| formula | symmetry | system | theory | remark | result | lab value |
|---|---|---|---|---|---|---|
| NiTe2O6F2 | P-3 | on the lattice of PtTe2O6F2 | hybrid DFT (HSE06) | - | maximum local spin moment 1.725 μ_B | - |
| InSnCrCl<sub>6</sub> | P3, No. 143 | - | N12 | - | maximum local spin moment 2.783 μ_B | - |
| LaFeO3 | Imma | - | PBEsol+U | - | maximum local spin moment 4.095 μ_B; total energy with respect to the P4/mbm structure -33.52 meV atom⁻¹ | LaFeO3 (orthorhombic perovskite, Pnma): ordered moment = 4.4 μB (for Fe, neutron diffraction) |
| Li<sub>3</sub>CrO<sub>8</sub> | I-42m, No. 121 | - | hybrid DFT (HSE06) | - | maximum local spin moment 1.135 μ_B | - |
| LuVPO | Pmma | -1% biaxial strain in the (100) plane | DFT (r2SCAN) | - | maximum local spin moment 2.037 μ_B; E<sub>strain</sub> 2.776 meV atom⁻¹; direction-averaged in-plane stress σ<sub>ip</sub> (positive for tension) -2.666 GPa | - |
| SrOsFeSe<sub>6</sub> | P-31m, No. 162 | - | DFT-PBEsol | not the ground state; doubtful: the cells may differ in a second way, such as a distortion that only some of them made, so their differences needn't come from the stated change | maximum local spin moment 1.000 μ_B | - |
| FePd<sub>4</sub>Au | Pmmm, No. 47 | ↑↓↑↓ spin order | DFT-PBEsol | - | maximum local spin moment 3.166 μ_B; energy referenced to the calculation started from parallel spins 94.94 meV per Fe atom; DOS near E<sub>F</sub> (about ±0.4 eV) 1.007 states/eV per atom | - |
| PbVO<sub>3</sub> | P2<sub>1</sub>/m, No. 11 | FM spin arrangement | ωB97X | - | maximum local spin moment 1.005 μ_B | - |
| Y2V2O7 | Fd-3m | at 1.5 GPa | hybrid DFT (HSE06) | - | maximum local spin moment 0.998 μ_B | - |
| TiHf<sub>2</sub>TaO<sub>8</sub> | C222, No. 21 | - | DFT (r2SCAN) | not the ground state | maximum local spin moment 0.725 μ_B | - |
| LiOsCl<sub>6</sub> | R-3, No. 148 | - | DFT-PBEsol | doubtful: two programs disagree under PBEsol | maximum local spin moment 1.425 μ_B | - |
| H<sub>4</sub>MnO<sub>2</sub>Cl<sub>2</sub> | C2/m, No. 12 | -3% uniaxial strain parallel to [001] | mBJ | not the ground state | maximum local spin moment 4.527 μ_B | - |
| Cu<sub>2</sub>GaMnSe<sub>4</sub> | C2, No. 5 | - | hybrid DFT (HSE06) | - | maximum local spin moment 4.281 μ_B | - |
| V<sub>4</sub>Zn<sub>2</sub>O<sub>9</sub> | P1, No. 1 | - | DFT (r2SCAN) | - | maximum local spin moment 1.750 μ_B | - |
| BaCeCo<sub>2</sub>O<sub>6</sub> | P4/mmm, No. 123 | at p = 4 GPa | hybrid DFT (HSE06) | doubtful | maximum local spin moment 0.002 μ_B | - |
| Ra<sub>2</sub>LaOsO<sub>6</sub> | Fm-3m, No. 225 | under biaxial strain of +3% in the (001) plane, other dimensions fixed | hybrid DFT (HSE06) | - | maximum local spin moment 2.248 μ_B | - |
| CoFeBi<sub>2</sub>O<sub>8</sub> | Cmmm, No. 65 | under biaxial strain of +1.5% in the (100) plane | optPBE-vdW | doubtful: the result may owe much to the strain of another method's geometry | maximum local spin moment 1.797 μ_B | - |
| TiFe<sub>2</sub>Ge | Fm-3m, No. 225 | at the lattice parameters of HfFe<sub>2</sub>Ge | r2SCAN+SOC | doubtful: the run may have ended in a false, metastable or unconverged electronic or spin state | maximum local spin moment 2.231 μ_B; largest orbital moment magnitude on any atom 0.085 μ_B | - |
| UPO | P4/nmm, No. 129 | - | hybrid DFT (HSE06) | - | maximum local spin moment 2.133 μ_B | - |
| C14H12CoN2O10 | P-1 | at 2 GPa | LC-ωPBE | - | maximum local spin moment 2.685 μ_B | - |
| MnSb4Se7 | C2/m | spins parallel | DFT-PBEsol | - | maximum local spin moment 4.091 μ_B | - |
| C<sub>8</sub>H<sub>32</sub>B<sub>6</sub>CrO<sub>2</sub> | P2<sub>1</sub>/c, No. 14 | at p = 1.5 GPa | DD-PBE0 | not the ground state; doubtful: the cells may be in different spin or electronic states, so their differences needn't come from the stated change | maximum local spin moment 3.596 μ_B | - |
| FeOBr | P2/c, No. 13 | - | BEEF-vdW | - | maximum local spin moment 3.701 μ_B | - |
| Ba<sub>2</sub>CoZnO<sub>2</sub>S<sub>2</sub> | P3m1, No. 156 | at the lattice parameters of Sr<sub>2</sub>CoZnO<sub>2</sub>S<sub>2</sub> | DFT (r2SCAN) | - | maximum local spin moment 2.454 μ_B; median photon energy of the optical transitions 6.796 eV | - |